First-principles data

(11-20)-oriented Ga2CuInO4 surface [No. 187], film thickness 7.5 Å; MS2; electron work function 4.34 eV
CoAlGe [P4/nmm], (100) surface, 7.8 Å film; optB86b-vdW (remark: doubtful: the differences between the cells may be largely numerical noise or rounding); electron work function 4.87 eV
(110)-oriented ZnCr4V5 surface [No. 123], film thickness 8.2 Å; HISS; electron work function 4.90 eV
(010)-oriented Al2MoTi surface [No. 44], film thickness 6.3 Å; optB88-vdW; electron work function 4.46 eV
Al3Ag5, (100) thin film, ~9 Å thick ({103} of the parent tetragonal lattice), outermost Ag replaced by Cu; rMS-RPBEl; electron work function 4.25 eV
(010)-oriented GaAgSr2 surface [No. 38], film thickness 4.5 Å; DFT-r2SCAN; electron work function 2.24 eV
(111)-oriented Co8N surface [No. 225], film thickness 12.3 Å; DFT-PBEsol; electron work function 5.35 eV
Ta2S, Cl atom occupying a S lattice site in a sheet, sublattice concentration 1/8; TM (remark: doubtful); electron work function 4.47 eV
(001)-oriented RhTaP surface [No. 62], film thickness 3.6 Å; DFT-r2SCAN; electron work function 3.99 eV
(101)-oriented Cu3Ag4 surface [No. 139], film thickness 8.4 Å; SCAN+rVV10; electron work function 4.36 eV
(001)-oriented CrB-type MnB surface, film thickness 4.4 Å; DFT-r2SCAN; electron work function 4.56 eV
(110)-oriented PdMoHf4 surface [No. 123], film thickness 11.7 Å; HSEsol; electron work function 4.27 eV
Fe10Si, (100) thin film, with a thickness of about 10 Å; DFT-HSE06; electron work function 3.82 eV
(0001)-oriented Zr4Mg3 surface [No. 176], film thickness 7.5 Å; DFT-r2SCAN; electron work function 3.99 eV
ScZrN2 [R-3m], (11-20) surface, 11.2 Å film; DFT-r2SCAN; electron work function 2.49 eV
Co2Pt3Ni [P-3m1], (0001) surface, 12.9 Å film; r2SCAN+rVV10; electron work function 4.93 eV
HfAuCuIn, (110) film, about 9 Å thick, with Ag for the outermost Cu; DFT (LDA); electron work function 4.69 eV
(010)-oriented ZnPtSr surface [No. 62], film thickness 8.9 Å; HSE03+SOC; electron work function 3.07 eV
(110)-oriented AlRuMo surface [No. 107], film thickness 4.2 Å; r2SCAN+SOC; electron work function 4.69 eV
Ni2V4P3, (010) thin film, ~10 Å thick ({10-10} of the parent hexagonal lattice); DFT-PBEsol; electron work function 4.18 eV
PtZn3 [I4/mmm], (100) surface, 5.6 Å film; DFT-HSE06; electron work function 4.44 eV
(110)-oriented BiAu surface [No. 225], film thickness 18.6 Å; r2SCAN+SOC; electron work function 4.46 eV
(100)-oriented Zn6CaSr5 surface [No. 65], film thickness 8.0 Å; DFT-PBEsol; electron work function 2.81 eV
(100)-oriented Al2InPd8 surface [No. 12], film thickness 12.9 Å; DFT-PBEsol; electron work function 4.50 eV
(111)-oriented SnIn3 surface [No. 221], film thickness 10.8 Å; r2SCAN+SOC; electron work function 3.79 eV
(010)-oriented C54 TiGe2 surface [No. 70], film thickness 10.7 Å; DFT (LDA); electron work function 4.83 eV
ordered ZrS1.75Se0.25, I atom occupying a S lattice site (site 3 of 3) in a sheet, sublattice concentration 1/21; DFT-PBEsol (remark: doubtful); electron work function 5.06 eV
(110)-oriented RuMo2Ti2 surface [No. 139], film thickness 8.7 Å; DFT-PBEsol; electron work function 4.50 eV
(11-20)-oriented AlAu6La2 surface [No. 164], film thickness 6.3 Å; DFT-PBEsol; electron work function 4.33 eV
(100)-oriented Al3TiN4 surface [No. 139], film thickness 8.2 Å; DFT-PBEsol; electron work function 2.33 eV
(10-10)-oriented RhBa2 surface [No. 164], film thickness 15.4 Å; DFT-PBEsol; electron work function 2.03 eV
(100)-oriented RuMnBaP2 surface [No. 119], film thickness 3.9 Å; rMS-RPBEl; electron work function 3.89 eV